DFT results

formula; symmetry; case; functional; remark; result
BaRh3Zn2; No. 191; ε_biax = -3.6% in the (0001) plane; OFR2; doubtful: the average over energy may be far from the value at the Fermi level itself, and can even change the other way; density of states within about 0.2 eV of the Fermi energy 1.111 states/eV per atom
rhodium; No. 166; at 3 GPa; PBEsol; -; "density of states within about 0.2 eV of the Fermi energy 1.462 states/eV per atom; average vF 4.159 10⁵ m/s"